alpha-cristobalite SiO2 (101) surface, single silanol coverage 4.9 /nm², reaction O-H* + CrCp2 → O-Cr(C5H5)* + CpH (first ligand exchange), 1.63 nm² cell by HSE06-D3(BJ)//r2SCAN+rVV10 (remark: r2SCAN+rVV10 missed its lab check on barriers; a spin crossing wasn't calculated; the path ends above the lowest product, and the step's own rise may be far lower) → max(Ej − Ei) over all states i and later states j of the reaction path, including the desorbed state 1.23 eV